{"formula": "rhombohedral CaTl2O2", "sg": "R-3m, #166", "xc": "rev-vdW-DF2", "ΔHf [eV atom⁻¹]": -1.71}
{"formula": "rhombohedral ordered Hg0.375Cd0.625S", "sg": "R3m, #160", "xc": "vdW-DF-cx", "ΔHf [eV atom⁻¹]": -0.58}
{"formula": "tetragonal LaYRu2Si2", "sg": "P4mm, #99", "xc": "r2SCAN+SOC", "ΔHf [eV atom⁻¹]": -0.86}
{"formula": "tetragonal HfZnAl2", "sg": "I4/mmm, #139", "xc": "HSE", "remark": "doubtful: it includes the strain energy of another functional's geometry", "ΔHf [eV atom⁻¹]": -0.24}
{"formula": "ZrC", "sg": "P6/mmm", "xc": "revTPSS", "remark": "doubtful: it includes the strain energy of another functional's geometry", "ΔHf [eV atom⁻¹]": -0.31, "measured": "ZrC (cubic, Fm-3m): formation enthalpy = -47.7 kcal/mol"}
{"formula": "tetragonal La2NiAs2", "sg": "I4/mmm, #139", "xc": "GGA-PBEsol", "ΔHf [eV atom⁻¹]": -0.97}
{"formula": "orthorhombic KLi2Sb", "sg": "Amm2, #38", "xc": "GGA-PBEsol", "ΔHf [eV atom⁻¹]": -0.51}
{"formula": "tetragonal ScTiCu4GeAl", "sg": "P4/mmm, #123", "xc": "rMS-RPBEl", "ΔHf [eV atom⁻¹]": -0.33}
{"formula": "monoclinic SrCdH2O2F2", "sg": "Pm, #6", "xc": "SevenNet-0 (machine-learned potential)", "ΔHf [eV atom⁻¹]": -2.08}
{"formula": "monoclinic ordered SrMgZnSi1.5Ge0.5", "sg": "C2, #5", "xc": "r²SCAN", "ΔHf [eV atom⁻¹]": -0.39}
{"formula": "tetragonal Ca2Ir2AlSi", "sg": "P4mm, #99", "xc": "LDA", "ΔHf [eV atom⁻¹]": -0.80}
{"formula": "orthorhombic Y2ZnAl", "sg": "Imm2, #44", "xc": "r²SCAN", "ΔHf [eV atom⁻¹]": -0.37}